When a 5-atom Zn cluster on hydroxylated α-Al2O3(0001), with 15.3 bridging OH per nm² (unreacted with the surface) is calculated with rev-vdW-DF2 (remark: the same calculation in r2SCAN+rVV10 missed its lab check; the flat form isn't level), the energy of the heaped or upright form less the flat-lying form is -0.29 eV.
We ran r2SCAN+rVV10 on the reaction O-H* + CoCp(CO)2 → O-Co(CO)2* + CpH (first ligand exchange) on monoclinic HfO2(-111) with hydroxyl coverages of 2.3 OH/nm² (terminal) and 2.3 OH/nm² (bridging) (lateral cell area of 1.31 nm²) (remark: its electronic state is in doubt) and found that its zero-point correction to the activation barrier (from the adsorbed state) is -0.10 eV and its zero-point correction to the transition-state energy (relative to the separated reactants) is -0.08 eV.
We ran r2SCAN with semicore states on an O atom (bonded to 2 In and 1 Zn at 1.98 to 2.15 Å) in amorphous multicomponent oxide with In, Ga and Zn cations in a mole ratio of 2:1:3 (non-defective cell, melt-quench realization 4) (remark: such values missed their lab check; a learned potential made the glass) and found that its quadrupole coupling C_Q of ¹⁷O is -3.58 MHz.
We ran HSE on C_O with added H near the a-Al2O3/a-InGaZnO4 interface (z = 1.2 Å into amorphous InGaZnO4, with z = 0 at interface 1) (remark: one site in one model; one charge is only metastable; the glass itself may hold the carrier; its depth differs with its charge; this method missed its lab check) and found that its transition level above valence band of amorphous InGaZnO4 (0/-1) is 2.72 eV.
When a Zn atom (neighbours O at 2.02, 2.03, 2.05, 2.08 and 2.12 Å; nearest metal Zn at 2.92 Å; 3.69 Å from the defect) at interstitial H (charge +1; as a hydroxyl; nearest metals In at 2.7 Å, Zn at 2.7 Å, In at 2.8 Å, In at 2.9 Å and In at 3.2 Å) in amorphous indium-zinc oxide (5:1 In:Zn) is calculated with r²SCAN (remark: not checked against measurements; a learned potential made the glass; includes a lasting rearrangement of the glass; without the cell's charged background, about 0.2 eV higher per unit of positive charge; with the core hole its sign may differ), the initial-state Zn 1s binding-energy shift (relative to its element's mean in the defect-free film) is -0.47 eV and the initial-state Zn 1s binding-energy shift (relative to the same atom without the defect) is -0.56 eV.
We ran PW6B95-D3(BJ)//ωB97X-D3(BJ) on the prereaction complex for gas-phase formation of Al(CH3S)F2 and HF from AlF3 and CH3SH by protonolysis (spin singlet) (remark: not checked against measurements) and found that its enthalpy at 298 K relative to the separated reactants is -106.3 kJ/mol.
When a free-standing TiO2(101) thin film (rutile, P42/mnm, 6 cation layers) (each face: 1 O sites substituted by 2 Cl per site, 2×1 cell, 50 Å²) is calculated with r2SCAN+rVV10 (remark: not checked against measurements), the surface energy (mean of both faces, relative to the crystal and free HCl and H2O at 0 K) is 0.94 J/m2, the energy change from the bare film (per O replaced by 2 Cl, taking up HCl and giving off H2O, negative if favorable) is -1.641 eV, the magnitude of the difference between its faces' vacuum levels is 0.01 eV and the change in ionisation energy from the bare film (from the bulk band edge, mean of both faces) is 1.21 eV.
When In-site Ga complexed with In-site W (Ga_In–W_In) in bixbyite In2O3 (charge +3, on the In site with 6 O at 2.13 to 2.23 Å, atom: Ga with 5 O at 1.89 to 2.07 Å, part of the defect) is calculated with HSE06 ΔSCF on r2SCAN geometries (remark: such values missed their lab check, which had only other elements), the core-level Ga 2p binding-energy shift (relative to Ga on In's site at charge 0) is 1.15 eV.
We ran rev-vdW-DF2 on CH3CHI on the (110) surface of molybdenum precovered with 10.7 oxygen atoms per nm² (lateral cell area: 1.12 nm²) (remark: the layer rearranges into a higher form than its reference, and a lower one may exist; an adsorbed state may be short-lived; the layer has a lower arrangement that the search missed) and found that its shortest bond from adsorbate C to surface Mo is 2.23 Å, its shortest bond from adsorbate H to surface Mo is 2.13 Å, its shortest bond from adsorbate I to surface Mo is 2.89 Å, its longest C-H bond length within the adsorbate is 1.12 Å, its C-C bond length within the adsorbate is 1.52 Å and its C-I bond length within the adsorbate is 2.28 Å.
When an intermediate of the gas-phase ligand exchange Hf(CH3)2Cl2 + Al(CH3)3 → Hf(CH3)3Cl + Al(CH3)2Cl (singlet, with both the old and the new bonds, off the path) is calculated with ωB97X-D3(BJ), the Hf-Cl distance (bond that the reaction breaks) is 2.61 Å, the Hf-Cl Mayer bond order (bond that the reaction breaks) is 0.51, the Al-C distance (bond that the reaction breaks) is 2.03 Å, the Al-C Mayer bond order (bond that the reaction breaks) is 0.79, the Hf-C distance (bond that the reaction forms) is 2.59 Å and the Hf-C Mayer bond order (bond that the reaction forms) is 0.37.
When the gas-phase formation of W(OH)4F2 and HF from W(OH)3F3 and H2O by protonolysis is calculated with PW6B95-D3(BJ)//ωB97X-D3(BJ) (remark: the same calculation in ωB97M-V missed its lab check on activation energies), the activation enthalpy at 298 K (from separated reactants, singlet path) is 56.9 kJ/mol.
When an In atom (with a share of the trapped electrons; neighbours O at 2.13, 2.13 and 2.18 Å; nearest metal Zn at 3.04 Å; 1.7 Å from the defect) at an O vacancy (charge 0; the missing O was bonded to 2 In, 1 Ga and 1 Zn; nearest metals In at 1.7 Å, Ga at 1.8 Å, Zn at 2.2 Å, In at 2.4 Å and In at 3.4 Å) in amorphous multicomponent oxide with In, Ga and Zn cations in a mole ratio of 3:2:1 is calculated with HSE06 ΔSCF on r2SCAN geometries (remark: not checked against measurements; a learned potential made the glass), the core-level In 3d binding-energy shift (relative to its element's mean in the defect-free film) is -0.37 eV.
We ran HSE on Hf-site La complexed with Hf-site Mg (La_Hf–Mg_Hf) in HfZrO4 (Pc) (atomically ordered alloy, global-minimum geometry for each charge state q) (remark: the pair may not be bound; its two charges lie on unlike sites or axes; not checked against measurements) and found that its transition level above valence band (-1/-3) is 1.74 eV, its pressure coefficient of the transition level's height above the valence band (-1/-3) is 11 meV/GPa and its pressure coefficient of the transition level's depth below the conduction band (-1/-3) is -1 meV/GPa.
We ran harmonic transition-state theory on r2SCAN+rVV10//rev-vdW-DF2 on RhF6* → RhF5* + F* on Rh(111) precovered with 6.0 CH3/nm² (lateral cell area: 1.01 nm²) (remark: the same calculation in rev-vdW-DF2 missed its lab check on clean surfaces' barriers; the energy of spin polarization is rev-vdW-DF2's; the search may have missed a lower arrangement of the layer; the slab's lower magnetic state isn't used; may be too fast, as any rise to the separated fragments isn't counted) and found that its log10 of the forward rate constant in s⁻¹ (200 °C) is 7.3, its log10 of the forward rate constant in s⁻¹ (300 °C) is 8.3 and its log10 of the forward rate constant in s⁻¹ (400 °C) is 8.9.
We ran rev-vdW-DF2 on the band of the rock of CH3 bonded to Si (mixed with the wag of SiH2 bonded to C and Si; 2 modes per cell) at the reacting site after the step SiH3CH3(g) → SiH2CH3* + H* (at the two atoms of one dimer (bare Si and bare Si)) on clean Si0.5Ge0.5(001)-2×1 slab (A_cell = 2.5 nm²) (remark: the product may have lower forms) and found that its harmonic wavenumber (intensity-weighted mean) is 838 cm-1.
When Co (P6_3/mmc) ((0001)[1-100] shear with a fixed superimposed hydrostatic pressure of 4 GPa, other stresses relaxed to their hydrostatic values, stress and strain in excess of the hydrostatic preload) is calculated with r²SCAN, the true shear stress (at 1.4% shear strain) is 1.05 GPa, the true shear stress (at 3.5% shear strain) is 2.36 GPa, the true shear stress (at 5.2% shear strain) is 3.23 GPa, the true shear stress (at 6.1% shear strain) is 3.59 GPa, the true shear stress (at 7% shear strain) is 3.89 GPa and the true shear stress (at 7.6% shear strain) is 4.05 GPa.
We ran transition-state theory on r2SCAN+rVV10 on the etch step *OH + *OH → *O + H2O(g) (H2O forming from OH and a neighbouring OH; once the site has reacted with 2 HBr) on bare NiO(100) surface (A = 1.38 nm² per surface cell) (remark: not checked against measurements; no Hubbard U; the initial surface may have a lower form) and found that its log10 of the rate constant of crossing the barrier in s⁻¹ (25 °C) is -14.4, its log10 of the rate constant of crossing the barrier in s⁻¹ (250 °C) is -2.5 and its log10 of the rate constant of crossing the barrier in s⁻¹ (600 °C) is 3.8.
When the reaction 1/2 Cl2(g) → Cl(surface) on initially unpassivated, dimerized diamond (100) in the symmetric (2×1) structure, after adsorbing 2.0 chlorine atoms per nm² (A = 1.01 nm² per surface cell) is calculated with HSE06//r2SCAN+rVV10 (remark: r2SCAN+rVV10 missed its lab check on metals; r2SCAN+rVV10's magnetism here may be an artefact), the mean reaction energy (from zero up to this coverage) is -2.05 eV.
When the reaction Si-N + CH3OH → Si-OCH3 + H-N of one molecule with one Si-N bond in a-SiBCN (8 at.% H, Si28B24N54C8H10 supercell) (at one 1.77 Å bond picked for a low transition state, with the attacked Si bonded to 3 N and 1 C, and the leaving N to 1 H, 1 B and 1 Si at angles of 108° and 146° to the bond) is calculated with rev-vdW-DF2 on r2SCAN+rVV10 geometries (remark: the same calculation in r2SCAN+rVV10 missed its lab check on reaction energies; the glass is a bond-switching model; other bonds change too; this glass's gap and easiest reactions may be those of defects), the reaction energy (from the free gas and the empty glass, negative if favourable) is -1.50 eV.
When TS3 for Si–N cleavage in SiF3-NHSiH3 (Si3N4 cluster model) by HF in water (4 further explicit waters, etchant at 1 mol/L, associative path; at this point: Si-O forms) is calculated with B3LYP-D4/C-PCM, the Si-N distance (bond to the leaving group) is 1.925 Å, the magnitude of the imaginary frequency is 81 cm-1, the Si-O distance (forming bond) is 3.116 Å and the angle between the forming bond and the bond to the leaving group is 94 degrees.
We ran ωB97M-V/SMD//B3LYP-D4 on H3O⁺-assisted Si–O bond scission by HF in the gallium silicate cluster Si(OH)3-OGa(OH)2(H2O) in water (explicit solvation by 3 extra waters, 1 molar etchant in preassociated form, associative channel) (remark: this method missed its lab check; includes the metal's uptake of water; the metal may hold too few waters; forms with a further bridge, which can be much lower, were left out) and found that its electronic energy of the reactant complex relative to the separated reactants is -139.7 kJ/mol, its electronic energy of the first transition state relative to the separated reactants (Si-F forms) is -106.3 kJ/mol, its electronic energy of the first intermediate relative to the separated reactants (adduct) is -114.5 kJ/mol, its electronic energy of the second transition state relative to the separated reactants (2 H transfers) is -89.8 kJ/mol, its electronic energy of the second intermediate relative to the separated reactants (adduct) is -114.3 kJ/mol and its electronic energy of the third transition state relative to the separated reactants (H transfer) is -79.8 kJ/mol.
When dissociation of adsorbed Ir(C2H4)2(acac) into adsorbed Ir(C2H4)2 and adsorbed acetylacetonate on the (100) surface of Ir (acac: acetylacetonate) is calculated with harmonic transition-state theory on rev-vdW-DF2 (remark: this method missed its lab check on barriers; a bond is so stretched that an adsorbate may be little more than its pieces; it probably has a faster way to split; DFT didn't follow the whole path), the log10 of the backward rate constant in s⁻¹ (300 °C, per site at unit coverages) is 0.3.
When the surface reaction Mo(NH2)(PF3)3(ads) → Mo(PF3)3(ads) + NH2(ads) on Mo/N-terminated β-Mo2N(001) is calculated with optB88-vdW//rev-vdW-DF2 (remark: this method puts whole depositions too far uphill), the reaction energy (each species adsorbed separately) is 0.63 eV.
When the first intermediate in the aqueous cleavage of the Si-N bond of Si(NH2)3-NH2 (a cluster model of silicon nitride) by OH⁻ (6 further explicit waters, etchant at 1 mol/L, associative path; at this point: adduct) is calculated with B3LYP-D4/C-PCM, the Si-N distance (bond to the leaving group) is 1.856 Å, the Si-O distance (new bond) is 1.858 Å and the angle between the new bond and the bond to the leaving group is 179 degrees.